First-principles data

r2SCAN+rVV10 with HSE06 band edges run on sodium sulfide (111) (Fm-3m)/barium orthostannate (001) (I4/mmm) finished: barrier height for holes going from Na2S to Ba2SnO4 = 0.131 eV, barrier height for electrons going from Ba2SnO4 to Na2S = -0.705 eV
r2SCAN+rVV10 run on nickel monoaluminide (110) bonded to hafnium oxide (−111) (baddeleyite type) finished: equilibrium interfacial distance d0 = 1.63 Å
r2SCAN+rVV10 run on magnesium(0001) (P63/mmc) grown on germanium(110) (Fd-3m), coincidence cell 4 (remark: this method failed a lab check: work of separation) finished: interface separation energy = 1.58 J m-2
r2SCAN+rVV10 run on Gd3NbO7(010) (Cmcm) grown on La3TaO7(100) (Cmcm) finished: interface separation energy = 3.08 J m-2, shortest interfacial contact distance = 2.24 Å, interface dipole potential = 3.14 eV
r2SCAN+rVV10 run on calcium hydroxide/PtTeSe vdW heterojunction finished: interfacial binding energy (Eb) = 12.8 meV Å⁻², interlayer distance d = 2.35 Å, interface dipole energy = -0.313 eV
r2SCAN+rVV10 run on SrMg2Sb2(0001) (P-3m1) grown on Si2CN4(100) (Aea2) finished: interface separation energy = 1.05 J m-2, shortest interfacial contact distance = 1.98 Å, interface dipole potential = -1.08 eV
r2SCAN+rVV10 with HSE06 band edges run on beryllium sulfide (100) (F-43m) contacted by dimolybdenum nitride (001) (I41/amd) (remark: this method failed a lab check: a barrier's change between two metals on one substrate) finished: electron Schottky barrier = 1.66 eV, hole Schottky barrier = 2.41 eV
r2SCAN+rVV10 run on calcium metaniobate (010) (Pbcn) grown on strontium peroxide (001) (I4/mmm) finished: interface separation energy = 0.888 J m-2, shortest interfacial contact distance = 2.18 Å, interface dipole potential = 1.11 eV
r2SCAN+rVV10 run on bismuth selenide (0001) (R-3m) grown on hafnium diselenide (0001) (P-3m1) finished: interface separation energy = 0.231 J m-2, shortest interfacial contact distance = 3.51 Å, interface dipole potential = 0.00625 eV
r2SCAN+rVV10 with HSE06 band edges run on aluminum phosphide (100) (F-43m)/copper antimony disulfide (001) (Pnma) finished: barrier height for holes going from AlP to CuSbS2 = -0.232 eV, barrier height for electrons going from CuSbS2 to AlP = 0.393 eV
r2SCAN+rVV10 run on molybdenum dioxide (10-1) (P21/c) grown on zirconium triselenide (001) (P21/m) finished: shortest interfacial contact distance = 3.16 Å, interface dipole potential = 0.594 eV
r2SCAN+rVV10 with HSE06 band edges run on phosphorus(010) (Cmce)/silicon nitride (10-10) (P31c) finished: barrier height for holes going from P to Si3N4 = 1.19 eV, barrier height for electrons going from Si3N4 to P = -4.56 eV
r2SCAN+rVV10 run on TaIr3(110) (Pm-3m) grown on lanthanum aluminate (10-14) (R-3c) (remark: this method failed a lab check: work of separation) finished: interface separation energy = 2.65 J m-2
r2SCAN+rVV10 run on neodymium oxyselenide (0001) (P-3m1) grown on copper gallium diselenide (101) (I-42d) finished: interface separation energy = 0.488 J m-2, shortest interfacial contact distance = 1.93 Å, interface dipole potential = -0.996 eV
r2SCAN+rVV10 run on Fm-3m Mg2Sn(111) on I4/mmm Ba2ZnN2(001) finished: interface separation energy = 1.20 J m-2, shortest interfacial contact distance = 1.98 Å, interface dipole potential = 2.08 eV
r2SCAN+rVV10 run on titanium(III) oxide (01-12) (R-3c) grown on zinc selenide (110) (F-43m) finished: shortest interfacial contact distance = 2.04 Å, interface dipole potential = -0.833 eV
r2SCAN+rVV10 run on Pmmn CuTe(001) on Fm-3m LiF(100) finished: shortest interfacial contact distance = 3.33 Å, interface dipole potential = 0.407 eV
r2SCAN+rVV10 run on palladium(001) bonded to gallium oxide (010) (β-gallia type) (remark: this method failed a lab check: a work of adhesion's change between two substrates) finished: work of interfacial separation per unit area = 1.83 J m-2, effective work of adhesion min(W_sep, 2γ_metal) = 1.83 J m-2, contact angle θ = 97.4 deg
evGW0 run on AlSiP [R3m] finished: calculated energy gap = 2.07 eV
r2SCAN+rVV10 with HSE06 band edges run on RbSmO2(10-14) (R-3m)/lanthanum oxide (0001) (P-3m1) (remark: 4f levels left out) finished: barrier height for holes going from RbSmO2 to La2O3 = 0.168 eV, barrier height for electrons going from La2O3 to RbSmO2 = -0.221 eV
HSE06+SOC run on Ge/Si0.25Ge0.75 on Ge0.875Sn0.125(001) finished: barrier height for electrons going from Ge to Si0.25Ge0.75 = -0.0536 eV, barrier height for holes going from Ge to Si0.25Ge0.75 = 0.119 eV, calculated energy gap of Ge = 0.401 eV, calculated energy gap of Si0.25Ge0.75 = 0.467 eV
r2SCAN+rVV10 run on copper(111) (Fm-3m) grown on tantalum hemicarbide (0001) (P-3m1) finished: interface separation energy = 4.54 J m-2, shortest interfacial contact distance = 2.47 Å, contact potential across the interface = -0.221 eV
r2SCAN+rVV10 run on zirconium trisulfide/tin monosulfide vdW heterojunction finished: interfacial binding energy (Eb) = 16.9 meV Å⁻², interlayer distance d = 3.39 Å, interface dipole energy = 0.0854 eV
r2SCAN+rVV10 with HSE06 band edges run on P-31m BaSb2O6(10-11) on Cmc21 Zn2PN3(100) finished: barrier height for holes going from BaSb2O6 to Zn2PN3 = -2.29 eV, barrier height for electrons going from Zn2PN3 to BaSb2O6 = -1.64 eV
r2SCAN+rVV10 run on LiTl(110) (Pm-3m) grown on ZrIr3(110) (Pm-3m) finished: interface separation energy = 3.04 J m-2, shortest interfacial contact distance = 2.49 Å, contact potential across the interface = -1.11 eV
r2SCAN with HSE06 band edges run on amorphous silica–PdTc interface (remark: a learned potential made the glass; doubtful) finished: hole Schottky barrier = 4.70 eV
r2SCAN+rVV10 with HSE06 band edges run on ScAl3N4(010) (Cm) [wurtzite (11-20)]/copper aluminum disulfide (101) (I-42d) finished: barrier height for holes going from ScAl3N4 to CuAlS2 = -0.765 eV, barrier height for electrons going from CuAlS2 to ScAl3N4 = 1.14 eV
r2SCAN+rVV10 with HSE06 band edges run on Pnnm PtO2(100) on F-43m GaAs(110) finished: barrier height for holes going from PtO2 to GaAs = -1.12 eV, barrier height for electrons going from GaAs to PtO2 = -0.315 eV
r2SCAN+rVV10 run on gold(001) bonded to silica(101) (α-cristobalite type) finished: equilibrium interfacial distance d0 = 2.54 Å
r2SCAN+rVV10 with HSE06 band edges run on Pnma Sr2Ge(100) on Pnnm FeAs2(010) finished: barrier height for holes going from Sr2Ge to FeAs2 = 0.449 eV, barrier height for electrons going from FeAs2 to Sr2Ge = -0.0916 eV
r2SCAN+rVV10 run on copper(111) (Fm-3m) grown on radium fluoride (111) (Fm-3m) finished: shortest interfacial contact distance = 2.22 Å, interface dipole potential = 1.70 eV
r2SCAN+rVV10 run on gallium(II) sulfide (0001) (P63/mmc) grown on lithium sulfide (111) (Fm-3m) finished: interface separation energy = 0.234 J m-2, shortest interfacial contact distance = 2.82 Å, interface dipole potential = 0.0367 eV